DFT results

## substrate-free HfO₂ film with a thickness of 8 cation layers, cut parallel to the (110) plane of the polar Pca21 crystal, polar axis c, at -3% biaxial strain, bare
r2SCAN+rVV10 results
remark: the same calculation in HSE06 missed its lab check; it may have no barrier to the lower form; only metastable; the k-mesh can miss a band edge
IP (bulk VBM, average of both sides): 6.25 eV

## vacuum-separated Hf₀.₅Zr₀.₅O₂ (001) slab containing 2 cation layers and constructed from the monoclinic structure (space group P21/c), Hf and Zr in alternate planes, in-plane lattice relaxed, with areas as cut, bare
one-shot HSE06 on r2SCAN+rVV10 orbitals and geometries results
remark: not checked against measurements; the film left that phase as it relaxed, and what it became depends on the search; the k-mesh can miss a band edge
mean ionization potential (IP) of the top and bottom surfaces: 9.43 eV
EA (average of both surfaces): 2.85 eV
calculated band gap (counting any surface states): 6.58 eV

## vacuum-separated ZrO₂ (011) slab containing 3 cation layers and constructed from the monoclinic structure (space group P21/c), bare
one-shot HSE06 on r2SCAN+rVV10 orbitals and geometries results
remark: not checked against measurements; the k-mesh can miss a band edge
ionisation potential referenced to the higher of the two faces' vacuum levels: 7.87 eV
ionization energy (IE) on the side with the lower vacuum energy: 7.22 eV
higher-vacuum-level-side electron affinity: 2.87 eV
electron affinity χ at the face with the lower vacuum level: 2.23 eV
calculated band gap (counting any surface states): 5.00 eV